Calculated properties

Task: estimate the PBE result for a PdPtSi2(110) slab (space group Pmc2_1) (film 9.2 angstroms in thickness).
Answer: surface energy γ 1.06 J/m²

Task: estimate the PET-OMat-S (machine-learned potential) result for VZrTi2O8 (space group C222) (remark: doubtful: the cell and its end members may not have kept one structure).
Answer: ΔE_mix vs. I-4m2 TiVO4 and I-4m2 TiZrO4 10.87 meV atom⁻¹